CHGNet 0.3.0 (machine-learned potential) run on ZrO2 (zirconia) [P4_2/nmc], (100) surface plane, 7.2 Å thick layer finished: surface energy σ = 0.71 J m⁻²; vs measured: ZrO2 (tetragonal, P42/nmc): mean surface energy 0.9 J/m² (nanostructure, surface enthalpy, nanocrystalline samples, area from XRD crystallite size, oxide melt solution calorimetry)
MACE-MPA-0 (machine-learned potential) run on Co3Mn3Sn2 [Amm2] finished: Voigt–Reuss–Hill shear modulus = 50.03 GPa, Hill-averaged Young's modulus = 129.2 GPa